Calculated properties

formula	symmetry	method	remark	result
F6TiZn	R-3, no. 148	r2SCAN	-	high-frequency edge of the phonon DOS 721 cm⁻¹; highest long-wavelength LO phonon frequency ωLO 716 cm⁻¹; average phonon frequency ⟨ω⟩ 292 cm⁻¹; TD derived from the average phonon frequency 560 K; maximum phonon gap 97 cm⁻¹; zero-point energy 54.3 meV atom⁻¹
antifluorite Na2S	Fm-3m, no. 225	r2SCAN	-	high-frequency edge of the phonon DOS 296 cm⁻¹; highest long-wavelength LO phonon frequency ωLO 296 cm⁻¹; average phonon frequency ⟨ω⟩ 175 cm⁻¹; TD derived from the average phonon frequency 336 K; maximum phonon gap 0 cm⁻¹; zero-point energy 32.6 meV atom⁻¹
Mn3O8Zn2	C2/m, no. 12	r²SCAN+U	-	high-frequency edge of the phonon DOS 743 cm⁻¹; highest long-wavelength LO phonon frequency ωLO 723 cm⁻¹; average phonon frequency ⟨ω⟩ 405 cm⁻¹; TD derived from the average phonon frequency 776 K; maximum phonon gap 0 cm⁻¹; zero-point energy 75.2 meV atom⁻¹
AsRhZr	F-43m, no. 216	r2SCAN	-	high-frequency edge of the phonon DOS 259 cm⁻¹; highest long-wavelength LO phonon frequency ωLO 259 cm⁻¹; average phonon frequency ⟨ω⟩ 177 cm⁻¹; TD derived from the average phonon frequency 340 K; maximum phonon gap 0 cm⁻¹; zero-point energy 33.0 meV atom⁻¹
Ca2N3Nb	Cmc21, no. 36	r2SCAN	-	high-frequency edge of the phonon DOS 822 cm⁻¹; highest long-wavelength LO phonon frequency ωLO 817 cm⁻¹; average phonon frequency ⟨ω⟩ 359 cm⁻¹; TD derived from the average phonon frequency 689 K; maximum phonon gap 26 cm⁻¹; zero-point energy 66.8 meV atom⁻¹
F2MnO	P21/c, no. 14	r²SCAN+U	may be too low, without LO-TO splitting	high-frequency edge of the phonon DOS 1355 cm⁻¹
PdS2O7	P21/c	r2SCAN	-	high-frequency edge of the phonon DOS 1321 cm⁻¹; highest long-wavelength LO phonon frequency ωLO 1321 cm⁻¹; average phonon frequency ⟨ω⟩ 506 cm⁻¹; TD derived from the average phonon frequency 971 K; maximum phonon gap 218 cm⁻¹; zero-point energy 94.2 meV atom⁻¹
BaO6PtSb	P312, no. 149	r2SCAN	may be too low, without LO-TO splitting	high-frequency edge of the phonon DOS 671 cm⁻¹
LaNaSe2	R-3m, no. 166	r²SCAN+rVV10	-	high-frequency edge of the phonon DOS 218 cm⁻¹; highest long-wavelength LO phonon frequency ωLO 218 cm⁻¹; average phonon frequency ⟨ω⟩ 123 cm⁻¹; TD derived from the average phonon frequency 236 K; maximum phonon gap 0 cm⁻¹; zero-point energy 22.9 meV atom⁻¹
AgO7P2Sc	C2, no. 5	r2SCAN	-	high-frequency edge of the phonon DOS 1232 cm⁻¹; highest long-wavelength LO phonon frequency ωLO 1228 cm⁻¹; average phonon frequency ⟨ω⟩ 474 cm⁻¹; TD derived from the average phonon frequency 909 K; maximum phonon gap 164 cm⁻¹; zero-point energy 88.1 meV atom⁻¹
Au2BiCs4Sb	Amm2, no. 38	r²SCAN+rVV10	-	high-frequency edge of the phonon DOS 173 cm⁻¹; highest long-wavelength LO phonon frequency ωLO 173 cm⁻¹; average phonon frequency ⟨ω⟩ 63 cm⁻¹; TD derived from the average phonon frequency 120 K; maximum phonon gap 35 cm⁻¹; zero-point energy 11.7 meV atom⁻¹
BiCsRb2	Fm-3m, no. 225	r²SCAN+rVV10	-	high-frequency edge of the phonon DOS 86 cm⁻¹; highest long-wavelength LO phonon frequency ωLO 83 cm⁻¹; average phonon frequency ⟨ω⟩ 55 cm⁻¹; TD derived from the average phonon frequency 105 K; maximum phonon gap 0 cm⁻¹; zero-point energy 10.1 meV atom⁻¹
In2Se4Sn	C2/m, no. 12	r²SCAN+rVV10	has imaginary modes; may be too low, without LO-TO splitting	high-frequency edge of the phonon DOS 207 cm⁻¹
Al2Hf6N	Fm-3m, no. 225	r2SCAN	-	high-frequency edge of the phonon DOS 501 cm⁻¹; average phonon frequency ⟨ω⟩ 181 cm⁻¹; TD derived from the average phonon frequency 348 K; maximum phonon gap 222 cm⁻¹; zero-point energy 33.8 meV atom⁻¹; mass-specific isochoric heat capacity at 298 K 0.181 J/g·K
BaLaN7Si4	P63mc, no. 186	r2SCAN	-	high-frequency edge of the phonon DOS 1069 cm⁻¹; highest long-wavelength LO phonon frequency ωLO 1069 cm⁻¹; average phonon frequency ⟨ω⟩ 481 cm⁻¹; TD derived from the average phonon frequency 922 K; maximum phonon gap 41 cm⁻¹; zero-point energy 89.4 meV atom⁻¹
CaZnCo2F8	Cmmm	r²SCAN+U	-	high-frequency edge of the phonon DOS 532 cm⁻¹; highest long-wavelength LO phonon frequency ωLO 532 cm⁻¹; average phonon frequency ⟨ω⟩ 256 cm⁻¹; TD derived from the average phonon frequency 492 K; maximum phonon gap 0 cm⁻¹; zero-point energy 47.7 meV atom⁻¹